First-principles data

Crystal, Space group, Functional, Result
Zr6CoGa2, P-62m, r2SCAN, formation energy -0.41 eV/atom
orthorhombic Li4VS4, "Pnma, no. 62", r2SCAN+rVV10, volume 18.4 Å³/atom
GeSiO4, P3121, r2SCAN+rVV10, net magnetic moment 0.00 μB/atom
triclinic K24Ag7GaF48, "P-1, no. 2", HSE06, computed band gap 2.78 eV
monoclinic BiScO4, "P2/c, no. 13", QSGW with the vertex, band gap by QSGW with the vertex 3.31 eV; least direct gap by QSGW with the vertex 3.34 eV
monoclinic Fe3CrV4O16, "C2, no. 5", "a learned potential, on slabs that it relaxed and DFT didn't", "mean surface energy of the equilibrium shape, from slabs that a learned potential relaxed and DFT didn't 0.71 J/m²; share of the equilibrium shape on its main form of face, from slabs that a learned potential relaxed and DFT didn't 66 %; flatness of the equilibrium shape, from slabs that a learned potential relaxed and DFT didn't 1.01; elongation of the equilibrium shape, from slabs that a learned potential relaxed and DFT didn't 1.33; sphericity of the equilibrium shape, from slabs that a learned potential relaxed and DFT didn't 0.84"
orthorhombic WFeB (001) surface, "Pnma, no. 62", r2SCAN, work function 4.28 eV
orthorhombic LuPdGa (201) surface, "Pnma, no. 62", r2SCAN, work function 3.73 eV